First-principles data

## Cu2ZnI4 (space group I-42m), (101) surface, 10.6 Å film
r2SCAN+D3(BJ)-ATM results
surface energy: 0.2 J/m²

## monoclinic MnAgBr3 (0 1 0) surface (space group C2/m, No. 12), 12.2 Å film
r2SCAN+rVV10 results
remark: doubtful: it includes the strain energy of another functional's geometry
surface energy: 0.3 J/m²

## tetragonal Al5Fe2Ti (1 0 0) surface (space group I4/mmm, No. 139), 7.8 Å film
MACE-MPA-0 (machine-learned potential) results
surface energy: 1.8 J/m²

## monoclinic NbTlOF4 (1 0 0) surface (space group C2, No. 5), 4.6 Å film
HSE06 results
remark: doubtful: it includes the strain energy of another functional's geometry
surface energy: 0.1 J/m²

## tetragonal Co5Ta4 (1 0 0) surface (space group I4/mmm, No. 139), 12.0 Å film
r2SCAN results
remark: doubtful: it includes the strain energy of another functional's geometry
surface energy: 3.3 J/m²

## monoclinic K2HOCl (1 0 0) surface (space group P2_1/m, No. 11), 12.1 Å film
SevenNet-0 (machine-learned potential) results
surface energy: 0.2 J/m²

## ScGa2AlO6 (space group C2/c), (001) surface, 7.7 Å film
PBEsol results
surface energy: 1.5 J/m²

## HfNbCoSi2 (space group C2/m), (010) surface, 7.6 Å film
r2SCAN+rVV10 results
remark: doubtful: it includes the strain energy of another functional's geometry
surface energy: 2.9 J/m²

## rhombohedral Au2Ti2C (10-11) surface (space group R-3m, No. 166), 10.5 Å film
LDA results
remark: doubtful: it includes the strain energy of another functional's geometry
surface energy: 2.1 J/m²

## tetragonal ZrS (1 0 0) surface (space group P4/nmm, No. 129), 16.1 Å film
r2SCAN results
surface energy: 1.3 J/m²

## monoclinic Al3Pt2La2Mg (0 1 0) surface (space group Cm, No. 8), 10.8 Å film
r2SCAN results
surface energy: 1.3 J/m²

## orthorhombic IrB (1 0 0) surface (space group Cmcm, No. 63), 10.1 Å film
PBEsol results
surface energy: 2.6 J/m²